formula, space group, system, theory, remark, result
YPdGa₂, R3̄m, -, HSEsol, -, theoretical band gap 0.00 eV
TiRu2Ge, Fm-3m, -, GGA-PBEsol, without LO-TO splitting, top optical phonon 247 cm⁻¹
Mg₃In₂O₆, R3m, -, PET-MAD-S 1.6 (machine-learned potential), -, lowest optical phonon at the zone centre (negative if imaginary) 60.24 cm⁻¹
Ba2TiOS3, Immm, -, PBEsol+U, -, transverse speed of sound in a polycrystal 2.738 km/s; elastic Debye temperature 324.9 K
Ca₂Ir₃As, R3̄m, -, r²SCAN, -, theoretical band gap 0.00 eV
AcLu₃O₆, Cm, -, GGA-PBEsol, doubtful, mean electron mass 0.52 electron masses
MgPd₅, Cmmm, -, AM05, -, volume 14.6 Å³ per atom
ScGa₂Al₂N₅, R3m, under biaxial strain of +1% in the (0001) plane, HSE, without LO-TO splitting, top optical phonon 809 cm⁻¹
Ga₄Al₂As₃P₃, P3m1, -, PET-OMAD-S (machine-learned potential), -, elastic constant C44 32.23 GPa; Poisson's ratio (Hill average) 0.267; Vickers hardness (empirical estimate) 5.941 GPa; longitudinal speed of sound in a polycrystal 5.431 km/s; transverse speed of sound in a polycrystal 3.063 km/s; elastic Debye temperature 365.0 K
gallium tantalate (GaTaO₄), Cmmm, +3% uniaxial deformation along [010], r²SCAN, -, "energy relative to the unstrained cell 6.657 meV/atom; uniaxial stress, positive in tension 6.342 GPa"
M'-type lutetium tantalate, -, -, PET-OMAD-S (machine-learned potential), -, Poisson's ratio (Hill average) 0.307; longitudinal speed of sound in a polycrystal 4.573 km/s; transverse speed of sound in a polycrystal 2.415 km/s; elastic Debye temperature 346.6 K
La₄SiSeS₂, P2/m, -, rSCAN, -, density of states within about 0.2 eV of the Fermi level 0.401 states/eV per atom